Simulation summary

| Formula | Space group | Theory | Remark | Result |
|---|---|---|---|---|
| Cu₄TiSe₄ | P4̄3m, #215 | DFT-r2SCAN | - | clamped-ion permittivity ε∞ computed with the r2SCAN functional 9.61 |
| Rb₃Mn₂Cl₈ | Amm2, #38 | r2SCAN+U | - | formation enthalpy -1.81 eV/atom |
| BaCoN | P6₃/mmc, #194 | DFT-r2SCAN | - | density 4.83 g cm⁻³; atomisation energy per atom 4.39 eV/atom |
| Ca2BeN2 | C2/m | r2SCAN+rVV10 | - | net magnetization 0.00 μB per atom |
| Sc₂Ni₃Be₇ | P6/mmm, #191 | DFT-r2SCAN | - | modulus of rigidity 93 GPa; modulus of elasticity in tension 226 GPa |
| barium orthosilicate | I4̄2m, #121 | DFT-HSE06 | - | theoretical electronic band gap 4.76 eV |
| KPt₂B₂ | Fddd, #70 | DFT-PBE | - | net magnetization 0.00 μB per atom |
| Na2Fe2MoO5 | P-1 | r2SCAN+U | - | volume 11.1 Å^3/atom |
| holmium oxyhydroxide | Pmn2₁, #31 | DFT-r2SCAN | 4f moments left out | net magnetization 0.00 μB per atom |
| Y₂FeScO₆ | R3, #146 | r2SCAN+U | - | formation enthalpy -3.35 eV/atom |
| Gd₂AlGe₂H | P4/mbm, #127 | DFT-r2SCAN | - | volume 18.1 Å^3/atom |
| BaAuP | P6̄m2, #187 | DFT-r2SCAN | - | formation enthalpy -1.03 eV/atom |